{"compound": "a parallel bilayer of MoSi2N4 sliding from AbBcBbA BcCaCcB to AbBcBbA CaAbAaC stacking", "system": "under a vertical pressure of 1 GPa, sites lettered from the bottom, anions in capitals", "method": "optB86b-vdW", "remark": "not checked against measurements; this method probably binds layers somewhat too strongly", "sliding energy barrier [meV per unit cell]": 15.17, "E_barrier/A for interlayer sliding [meV/Å²]": 2.079}